r2SCAN ΔSCF on HSE06 geometries run on amorphous ZrO2/amorphous SiO2 heterostructure, Zr atom (bonded to 8 O at 2.04 to 2.53 Å; 2.1 Å into the amorphous ZrO2 from the interface) in a stack (remark: atoms' shifts narrowly missed their lab check; one small model of the interface) finished: Zr 3d binding energy shift relative to the average inside the amorphous ZrO2 = 0.33 eV
PBEsol ΔSCF on r2SCAN geometries run on monoclinic ZrO2 in P21/c, N_i, charge -1, on the O site with 3 Zr at 2.05 to 2.16 Å, atom: Zr with 1 N at 2.11 Å and 7 O at 2.12 to 2.32 Å, 2.1 Å from the defect (remark: such values missed their lab check, which had only other elements) finished: ΔBE(Zr 3d) vs. defect-free bulk = -0.52 eV
r2SCAN ΔSCF on HSE06 geometries run on amorphous ZrO2 on amorphous Al2O3, Zr atom (bonded to 5 O at 1.97 to 2.29 Å; 2.1 Å from the defect's centre; 0.4 Å into the amorphous ZrO2 from the interface) at an O vacancy (charge 0; 0.3 Å into the amorphous Al2O3 from the interface) in a stack (remark: atoms' shifts narrowly missed their lab check; one small model of the interface) finished: core-level shift (CLS) of Zr 3d from its mean binding energy inside the pristine (defect-free) amorphous ZrO2 = -0.85 eV
HSE06 ΔSCF on r2SCAN geometries run on ordered Hf0.5Zr0.5O2 in Pc, nearest-neighbor H_i–V_Zr pair, polar orthorhombic phase, Hf and Zr in alternate (001) planes, charge -1, atom: Zr with 6 O at 2.00 to 2.27 Å, 3.7 Å from the defect (remark: such values missed their lab check, which had only other elements) finished: ΔBE(Zr 3d) vs. defect-free bulk = -0.05 eV
r2SCAN ΔSCF on HSE06 geometries run on layer of (100)-oriented o-Hf0.5Zr0.5O2 with an amorphous SiO2 underlayer, Zr atom (bonded to 6 O at 2.01 to 2.29 Å; 2.2 Å from the defect's centre; 3.7 Å into the orthorhombic Hf0.5Zr0.5O2 from the interface) at an O vacancy (charge +1; spin moment 1 μB; 3.0 Å into the orthorhombic Hf0.5Zr0.5O2 from the interface) in a stack (remark: atoms' shifts narrowly missed their lab check; one small model of the interface; the alloy is an ordered stand-in; the mean of any spin-split line; includes a move of the unpaired electrons, which photoemission may not show) finished: core-level Zr 3d binding-energy shift (relative to the mean line inside the orthorhombic Hf0.5Zr0.5O2 without the defect) = -0.80 eV
PBEsol ΔSCF on r2SCAN geometries run on alpha-quartz SiO2 in P3221, nearest-neighbor Zr_Si–C_O pair, charge +2, atom: Zr with 5 O at 1.88 to 2.57 Å and 1 C at 2.24 Å, part of the defect (remark: such values missed their lab check, which had only other elements) finished: Zr 3d BE shift referenced to the zirconium-on-silicon defect with charge 0 = 2.05 eV
PBEsol ΔSCF on HSE06 geometries run on layer of (100)-oriented o-Hf0.5Zr0.5O2 with an amorphous Al2O3 underlayer, Zr atom (bonded to 6 O at 2.01 to 2.16 Å; 1.6 Å into the orthorhombic Hf0.5Zr0.5O2 from the interface) in a stack (remark: atoms' shifts narrowly missed their lab check; one small model of the interface; the alloy is an ordered stand-in) finished: Zr 3d XPS chemical shift referenced to the mean line in the interior of the orthorhombic Hf0.5Zr0.5O2 = -0.19 eV, initial-state part of the Zr 3d shift (relative to the mean line inside the orthorhombic Hf0.5Zr0.5O2) = -0.37 eV, final-state (screening) part of the Zr 3d shift (relative to the mean line inside the orthorhombic Hf0.5Zr0.5O2) = 0.18 eV
r2SCAN ΔSCF run on pair of Pt(111) electrodes separated by amorphous ZrO2, Zr atom (bonded to 6 O at 2.00 to 2.27 Å; 3.9 Å into the amorphous ZrO2 from the electrode's outer plane) in a stack (remark: atoms' shifts narrowly missed their lab check; one small model of the interface; the shift's zero is unsure by a few tenths of an eV) finished: Zr 3d binding energy shift relative to the average in amorphous ZrO2 at 3 to 5.5 Å from the metal = 0.08 eV
LAK ΔSCF on r2SCAN geometries run on m-phase ZrO2(010) film between TiN(001) contacts with 5.5 added oxygen atoms per square nanometer, Zr atom (bonded to 6 O at 2.00 to 2.46 Å and 1 Cl at 2.47 Å; bonded to the added Cl; 3.4 Å into the monoclinic ZrO2(010) from the electrode's outer plane) at Cl on O's site (2.1 Å into the monoclinic ZrO2(010) from the electrode's outer plane) in a stack (remark: atoms' shifts narrowly missed their lab check; one small model of the interface; without the defect, a final state screened by an electron from the metal, up to 1 eV under the poorly screened one; a final state screened by an electron from the metal, up to 1 eV under the poorly screened one) finished: E_B(Zr 3d, with defect) − E_B(Zr 3d, same atom without defect) = -0.07 eV